DD-RSH-CAM run on zinc-blende InP, point defect Y(In) finished: d_min(Y–P), q = 0 = 2.63 angstrom, Y dopant offset from the lattice site at q = 0 = 0.13 angstrom